DFT results

Formula	Symmetry	Method	Result
TaW2N3	P4/mmm	MS1	formation energy -0.44 eV per atom
Mg5ZnO6	Amm2	PET-MAD-S 1.6+D3(BJ) (machine-learned potential)	mean lattice thermal conductivity at 300 K 30.66 W/(m K); mean lattice thermal conductivity at 300 K with a single isotope of each element 31.95 W/(m K)